Calculated properties

| Formula | Symmetry | Case | Theory | Result |
|---|---|---|---|---|
| PtNiAl2 | Fm-3m | - | vdW-DF2 | density of electronic states g(E) within roughly 0.4 eV on either side of the Fermi level 0.392 states/eV per atom |
| BaSnF6 | Fm-3m | -0.8% biaxial strain in the (111) plane | HSE06 | me* 0.68 m_0 |